NbW$_{2}$S$_{3}$Se$_{3}$ (space group P3m1, no. 156), vanadium replacing Nb, site fraction 1/4 / r2SCAN+D3(BJ) / lattice parameter along the a axis 3.275 Å / c-axis length 18.93 Å / average bond length at the dopant site (6 nearest neighbors) 2.452 Å / change in cell volume per atom -0.350 %
rock-salt SnSe (space group Fm$\bar{3}$m, no. 225), (110) surface plane, slab thickness = 6.3 Å / optB88-vdW / calculated energy band gap 0.00 eV [experiment: bulk SnSe (Pnma): band gap 0.9 eV (indirect)]